Relaxed structures from a DFT study of a free-standing (0001) film of 6 cation layers cut from wurtzite (P63mc) GaN; 2×2 cell, with 1 × (NH2⁻ added on the positive face and H⁺ added on the negative face) per 35 Å² cell

They can include metastable forms, forms that only their symmetry keeps from distorting, and reference structures, such as a clean host or a free molecule. Many lattices were held, and may come from another functional. Learned potentials proposed many of the starting structures, and made any amorphous part.

A film (24 Ga, 3 H and 25 N atoms), relaxed in r2SCAN+rVV10:
52
Lattice="6.3693 0 0 3.1847 5.516 0 0 0 30.7" pbc="T T F"
H 4.778 4.593 6.988
N 4.779 4.594 8.01
N 3.187 1.837 8.14
N 6.372 1.837 8.141
N 7.964 4.594 8.138
Ga 4.779 0.917 8.494
Ga 1.595 0.947 8.56
Ga 3.16 3.66 8.562
Ga 6.398 3.66 8.561
N 1.595 0.901 10.581
N 4.778 0.916 10.576
N 3.199 3.683 10.584
N 6.358 3.683 10.582
Ga 3.186 1.837 11.131
Ga 6.372 1.836 11.127
Ga 7.963 4.593 11.135
Ga 4.779 4.594 11.182
N 3.187 1.836 13.141
N 6.373 1.835 13.134
N 7.962 4.594 13.147
N 4.779 4.593 13.167
Ga 1.594 0.921 13.729
Ga 4.782 0.921 13.725
Ga 3.183 3.672 13.732
Ga 6.373 3.667 13.732
N 1.596 0.917 15.726
N 4.787 0.927 15.726
N 3.185 3.674 15.729
N 6.368 3.662 15.73
Ga 3.188 1.834 16.31
Ga 6.382 1.829 16.334
Ga 4.78 4.594 16.306
Ga 7.956 4.599 16.294
N 3.189 1.837 18.306
N 4.78 4.593 18.304
N 7.941 4.608 18.26
N 6.401 1.819 18.379
Ga 1.647 0.887 18.919
Ga 4.764 0.899 18.905
Ga 3.153 3.695 18.866
Ga 6.379 3.697 18.903
N 3.1 3.725 20.777
N 4.784 0.921 20.903
N 6.371 3.669 20.901
N 1.694 0.86 21.14
Ga 6.428 1.804 21.182
Ga 3.297 1.965 21.545
Ga 4.723 4.435 21.545
Ga 7.946 4.604 21.723
N 4.197 3.093 23.064
H 3.46 3.518 23.631
H 4.879 2.699 23.712

A film (24 Ga, 3 H and 25 N atoms), relaxed in r2SCAN+rVV10:
52
Lattice="6.3693 0 0 3.1847 5.516 0 0 0 31.5" pbc="T T F"
H 4.779 4.626 7.018
N 4.799 4.638 8.038
Ga 4.776 0.948 8.111
N 3.221 1.902 8.102
N 8.01 4.64 8.102
N 6.365 1.865 8.524
Ga 1.699 0.97 8.595
Ga 3.18 3.703 8.613
Ga 6.443 3.787 8.594
Ga 6.32 1.839 10.541
N 1.628 0.91 10.673
N 3.214 3.723 10.665
N 6.354 3.756 10.673
N 4.813 0.968 11.25
Ga 3.129 1.907 11.256
Ga 4.78 4.627 11.323
Ga 7.969 4.556 11.256
Ga 4.848 0.989 13.214
N 3.157 1.909 13.349
N 4.776 4.624 13.344
N 7.985 4.579 13.348
N 6.349 1.855 13.944
Ga 1.669 0.923 13.96
Ga 3.193 3.71 13.984
Ga 6.387 3.784 13.959
Ga 6.315 1.835 15.905
N 1.64 0.916 16.038
N 3.204 3.716 16.02
N 6.367 3.762 16.038
N 4.816 0.97 16.64
Ga 3.129 1.903 16.645
Ga 7.965 4.558 16.645
Ga 4.787 4.63 16.667
Ga 4.851 0.99 18.602
N 3.15 1.903 18.739
N 4.778 4.625 18.682
N 7.976 4.577 18.739
Ga 1.642 0.914 19.335
Ga 3.208 3.718 19.33
Ga 6.366 3.765 19.336
N 6.337 1.848 19.352
N 1.668 0.919 21.403
Ga 6.348 1.854 21.367
N 3.236 3.734 21.376
N 6.383 3.784 21.403
Ga 3.244 1.86 21.74
Ga 7.986 4.679 21.741
N 4.833 0.979 22.057
Ga 4.827 4.653 22.154
N 4.913 4.702 24.017
H 4.987 3.804 24.482
H 4.175 5.22 24.482

A film (24 Ga, 3 H and 25 N atoms), relaxed in r2SCAN+rVV10:
52
Lattice="6.3693 0 0 3.1847 5.516 0 0 0 31.5" pbc="T T F"
H 4.792 4.61 7.007
N 4.792 4.588 8.028
Ga 4.792 0.938 8.106
N 3.188 1.807 8.092
N 6.396 1.807 8.091
N 7.976 4.619 8.516
Ga 1.607 0.942 8.601
Ga 3.233 3.591 8.585
Ga 6.35 3.591 8.584
Ga 7.976 4.668 10.532
N 1.606 0.9 10.652
N 3.249 3.68 10.663
N 6.333 3.68 10.663
N 4.791 0.893 11.238
Ga 3.136 1.881 11.244
Ga 6.447 1.882 11.246
Ga 4.79 4.608 11.311
Ga 4.79 0.851 13.202
N 3.146 1.854 13.337
N 6.434 1.855 13.337
N 4.789 4.612 13.331
Ga 3.257 3.637 13.945
Ga 6.322 3.637 13.945
N 7.974 4.633 13.932
Ga 1.605 0.924 13.975
Ga 7.974 4.672 15.893
N 1.604 0.91 16.012
N 3.248 3.663 16.024
N 6.33 3.664 16.024
N 4.789 0.883 16.634
Ga 3.139 1.883 16.636
Ga 6.439 1.883 16.635
Ga 4.789 4.596 16.656
Ga 4.79 0.848 18.596
N 3.15 1.868 18.726
N 6.429 1.869 18.726
N 4.789 4.606 18.674
Ga 1.605 0.908 19.31
Ga 3.251 3.664 19.337
Ga 6.328 3.665 19.336
N 7.974 4.651 19.361
N 1.604 0.873 21.327
N 3.259 3.637 21.421
N 6.321 3.637 21.419
Ga 7.974 4.636 21.374
Ga 3.222 1.794 21.744
Ga 6.355 1.795 21.737
N 4.79 0.873 22.059
Ga 4.792 4.573 22.146
N 4.814 4.935 23.983
H 5.609 4.563 24.49
H 3.983 4.658 24.493

A film (24 Ga, 3 H and 25 N atoms), relaxed in r2SCAN+rVV10:
52
Lattice="6.3693 0 0 3.1847 5.516 0 0 0 31.4" pbc="T T F"
H 4.753 4.353 7.015
N 4.776 4.574 8.014
Ga 1.636 0.982 8.139
N 7.988 4.604 8.063
N 3.21 1.864 8.176
Ga 4.727 0.863 8.587
N 6.409 1.826 8.568
Ga 6.449 3.761 8.635
Ga 3.122 3.679 8.658
Ga 6.424 1.821 10.593
N 4.77 0.906 10.747
N 3.202 3.717 10.7
N 6.384 3.744 10.704
N 1.584 0.952 11.276
Ga 3.27 1.896 11.287
Ga 7.98 4.616 11.332
Ga 4.794 4.532 11.355
Ga 1.544 0.99 13.252
N 3.23 1.907 13.391
N 4.772 4.578 13.41
N 7.979 4.607 13.366
Ga 4.72 0.908 13.977
N 6.406 1.846 13.976
Ga 3.186 3.704 14.032
Ga 6.377 3.776 14.008
Ga 6.442 1.814 15.938
N 4.747 0.896 16.065
N 3.173 3.706 16.062
N 6.393 3.743 16.078
N 1.567 0.954 16.683
Ga 3.259 1.886 16.671
Ga 4.79 4.54 16.678
Ga 7.962 4.62 16.723
Ga 1.573 0.953 18.65
N 3.262 1.89 18.735
N 4.79 4.538 18.739
N 7.961 4.619 18.772
Ga 4.753 0.944 19.389
Ga 3.2 3.69 19.359
Ga 6.355 3.719 19.389
N 6.473 1.801 19.465
N 3.139 3.725 21.333
N 4.745 0.967 21.513
Ga 6.537 1.763 21.479
N 6.33 3.713 21.513
Ga 7.918 4.643 21.697
Ga 3.24 1.949 22.206
Ga 4.728 4.527 22.206
N 1.631 0.919 22.332
N 4.216 3.104 23.658
H 4.99 2.658 24.146
H 3.599 3.461 24.385

A film (24 Ga, 3 H and 25 N atoms), relaxed in r2SCAN+rVV10:
52
Lattice="6.3693 0 0 3.1847 5.516 0 0 0 31.5" pbc="T T F"
H 6.421 1.597 7
N 3.182 1.849 8.047
N 6.395 1.819 7.998
Ga 6.35 3.743 8.121
N 4.776 4.625 8.162
Ga 1.68 0.924 8.645
Ga 4.722 1.006 8.616
Ga 3.258 3.624 8.569
N 7.946 4.587 8.55
Ga 7.93 4.582 10.576
N 1.598 0.961 10.685
N 4.785 0.989 10.687
N 3.213 3.667 10.733
Ga 6.374 1.777 11.337
Ga 3.189 1.86 11.316
N 6.4 3.713 11.258
Ga 4.714 4.656 11.27
Ga 6.442 3.751 13.234
N 6.397 1.823 13.391
N 3.19 1.852 13.353
N 4.756 4.667 13.372
Ga 1.611 0.946 14.013
Ga 4.795 1.021 13.989
Ga 3.266 3.671 13.959
N 7.949 4.608 13.959
Ga 7.915 4.577 15.921
N 1.618 0.946 16.043
N 3.239 3.659 16.049
N 4.78 0.988 16.061
Ga 6.379 1.785 16.669
Ga 3.201 1.861 16.687
N 6.415 3.713 16.657
Ga 4.727 4.645 16.66
Ga 6.45 3.736 18.618
N 3.192 1.855 18.702
N 6.39 1.807 18.759
N 4.749 4.648 18.756
Ga 1.622 0.948 19.349
Ga 4.779 0.994 19.354
Ga 3.241 3.66 19.354
N 7.936 4.593 19.37
N 1.651 0.965 21.395
N 4.798 1.014 21.42
N 3.267 3.667 21.421
Ga 7.947 4.601 21.384
Ga 6.401 1.91 21.758
Ga 4.843 4.607 21.761
N 6.432 3.726 22.075
Ga 3.243 1.885 22.171
N 3.335 1.937 24.034
H 3.417 1.04 24.499
H 2.596 2.45 24.5

A film (24 Ga, 3 H and 25 N atoms), relaxed in r2SCAN+rVV10:
52
Lattice="6.3693 0 0 3.1847 5.516 0 0 0 31.4" pbc="T T F"
H 6.322 1.875 6.982
N 3.1 1.832 7.982
N 6.306 1.849 8.003
Ga 3.139 3.653 8.087
N 4.692 4.611 8.142
Ga 4.656 0.993 8.544
N 7.924 4.579 8.502
Ga 1.568 0.922 8.558
Ga 6.23 3.691 8.58
Ga 7.978 4.584 10.524
N 1.544 0.968 10.586
N 4.742 0.989 10.597
N 6.303 3.659 10.734
N 3.098 3.717 11.242
Ga 4.743 4.671 11.166
Ga 3.146 1.792 11.253
Ga 6.33 1.805 11.256
N 3.17 1.805 13.278
N 6.378 1.841 13.278
Ga 3.133 3.729 13.282
N 4.787 4.696 13.268
Ga 6.362 3.73 13.428
N 7.93 4.623 13.86
Ga 1.61 0.956 13.983
Ga 4.76 1.051 13.974
Ga 8.022 4.543 15.861
N 1.642 0.934 15.962
N 4.815 0.974 15.97
N 3.252 3.66 16.161
N 6.453 3.702 16.528
Ga 6.41 1.769 16.622
Ga 3.233 1.854 16.625
Ga 4.759 4.628 16.596
Ga 6.519 3.728 18.523
N 3.258 1.81 18.639
N 6.453 1.791 18.667
N 4.836 4.635 18.706
Ga 3.306 3.637 19.228
Ga 1.685 0.931 19.292
Ga 4.847 0.973 19.294
N 8.006 4.572 19.28
N 1.707 0.941 21.328
N 4.868 0.979 21.346
N 3.332 3.631 21.322
Ga 8.016 4.561 21.296
Ga 6.461 1.88 21.714
Ga 4.906 4.574 21.657
N 6.496 3.7 21.994
Ga 3.307 1.858 22.086
N 3.412 1.909 23.948
H 3.461 1.009 24.413
H 2.695 2.45 24.418

A film (24 Ga, 3 H and 25 N atoms), relaxed in r2SCAN+rVV10:
52
Lattice="6.3693 0 0 3.1847 5.516 0 0 0 31.7" pbc="T T F"
H 6.397 1.9 6.987
N 6.379 1.91 8.007
N 3.168 1.909 8.071
Ga 3.217 3.733 8.082
N 4.771 4.688 8.073
N 7.999 4.652 8.494
Ga 1.628 0.973 8.579
Ga 4.736 1.058 8.564
Ga 6.295 3.758 8.565
Ga 8.043 4.627 10.512
N 1.595 0.994 10.631
N 4.824 1.028 10.641
N 6.366 3.699 10.641
Ga 3.209 1.828 11.223
N 3.181 3.756 11.219
Ga 4.865 4.695 11.224
Ga 6.399 1.9 11.288
Ga 3.147 3.775 13.184
N 3.195 1.85 13.315
N 6.404 1.898 13.307
N 4.838 4.696 13.319
Ga 1.616 0.982 13.95
Ga 4.795 1.057 13.924
Ga 6.327 3.71 13.928
N 8.014 4.643 13.911
Ga 8.054 4.629 15.872
N 1.606 0.996 15.981
N 4.819 1.04 15.997
N 6.361 3.707 16.019
Ga 3.218 1.838 16.602
Ga 6.394 1.901 16.643
N 3.184 3.768 16.606
Ga 4.865 4.7 16.605
N 3.207 1.846 18.65
Ga 3.156 3.773 18.576
N 6.401 1.891 18.687
N 4.848 4.701 18.707
Ga 6.367 3.727 19.249
Ga 1.645 1.001 19.312
Ga 4.773 1.037 19.313
N 8.033 4.632 19.319
N 1.625 0.983 21.348
Ga 8.075 4.606 21.342
N 4.765 1.025 21.359
N 6.35 3.726 21.427
Ga 6.372 1.882 21.691
Ga 4.73 4.627 21.743
N 3.184 3.719 22.025
Ga 3.227 1.834 22.241
N 3.375 1.3 24.028
H 3.492 0.318 24.244
H 2.75 1.704 24.713
